Simulation summary

| crystal | symmetry | system | theory | MLIP work of adhesion Wad with Ru(0001) (MLIP-relaxed structure, no DFT relaxation) [J m⁻²] | wetting ratio with the ruthenium (0001) surface predicted by a machine-learning force field on a geometry optimised by that force field and not by DFT |
|---|---|---|---|---|---|
| Mo2Ni3Si | P63/mmc | partner: Ru(0001) | a learned potential, on a structure that it relaxed and DFT didn't | 5.49 | 0.84 |